Calculated properties

| formula | space group | theory | result |
|---|---|---|---|
| LiMnInCl4 | P21/m | r²SCAN+U+rVV10 shifted to the HSE06 gap | RI at 589 nm (vibration direction 6° from a) 1.96; refractive index for 589 nm light polarised parallel to the b-axis 1.96; principal refractive index at 589 nm (axis nearly normal to the ab plane) 2.03 |
| Cs2PbNb6Cl18 | R-3 | r²SCAN+rVV10 shifted to the HSE06 gap | refractive index at 589 nm (E ⊥ c) 1.99; n (E ∥ c, λ = 589 nm) 2.08 |
| CsNaFeBr4 | P-1 | r²SCAN+U+rVV10 shifted to the HSE06 gap | refractive index at 589 nm in a direction 7° from the b axis 1.76; RI at 589 nm (vibration direction 6° from a) 1.77; principal refractive index at 589 nm (axis nearly normal to the ab plane) 1.79 |
| Sr4LaO(BO3)3 | Cm | r²SCAN shifted to the HSE06 gap | refractive index at 589 nm at 20° to the c axis 1.71; refractive index for 589 nm light polarised parallel to the b-axis 1.72; RI at 589 nm (vibration direction 32° from a) 1.74 |
| K2Na2Sm4Nb2O13 | C2/c | r²SCAN shifted to the HSE06 gap | refractive index at 589 nm at 51° to the c axis 1.91; RI at 589 nm (vibration direction 25° from a) 1.92; refractive index for 589 nm light polarised parallel to the b-axis 1.92 |
| PbSeBr6 | R-3 | r²SCAN shifted to the HSE06 gap + spin-orbit coupling | refractive index at 589 nm (E ⊥ c) 3.66; n (E ∥ c, λ = 589 nm) 3.54 |
| C12H18 | R-3 | r²SCAN+rVV10 shifted to the HSE06 gap | refractive index at 589 nm (E ⊥ c) 1.86; n (E ∥ c, λ = 589 nm) 1.58 |
| WMoSe2S2 | P3m1 | r²SCAN+rVV10 shifted to the HSE06 gap | refractive index at 589 nm (E ⊥ c) 4.86; n (E ∥ c, λ = 589 nm) 3.30 |